Computed values

r2SCAN meta-GGA run on NaMgAs (P4/nmm) finished: incompressibility = 37 GPa